DFT results

Task: estimate the r²SCAN result for Ti₄InC₃ (titanium indium carbide) (space group R3̄m, rhombohedral).
Answer: ρ 5.65 g/cm^3, energy relative to competing phases 13 meV per atom, energy of cohesion 6.40 eV per atom and DOS(E_F) 0.26 per eV per atom